{"formula": "Mg1 O1", "case": "Li_Mg, charge state -1, free-carrier scattering neglected, defect concentration 1 × 10²⁰ cm⁻³", "xc": "r2SCAN + T-matrix and Boltzmann transport", "remark": "this method missed its lab check on dopants that give free carriers; the defect's scattering is probably a little low", "kL (T = 200 K) [W m⁻¹ K⁻¹]": 78.4, "kL (T = 400 K) [W m⁻¹ K⁻¹]": 35.9, "kL (T = 600 K) [W m⁻¹ K⁻¹]": 22.8}
{"formula": "gaseous Ir(dmae)2⁻", "case": "singlet, anion of: bis(2-dimethylaminoethoxo)iridium", "xc": "ωB97X-D3(BJ)", "remark": "more diffuse functions might bind the anion more; the ion is at best metastable", "distance from the iridium centre to a ligand oxygen atom [Å]": 2.095, "distance from the iridium centre to a ligand nitrogen atom [Å]": 2.092, "N–Ir–N angle [°]": 179, "narrowest N–Ir–O angle [°]": 84, "∠(N–Ir–O)_max [°]": 96, "O–Ir–O angle [°]": 179}